DFT results

Bi$_3$Pt$_2$Sb (space group R$\bar{3}$, #148), Sb-site Cd, 1-in-4 replacement
functional: DFT-PBE
DOS within ~0.4 eV of E$_F$: 0.415 states/eV per atom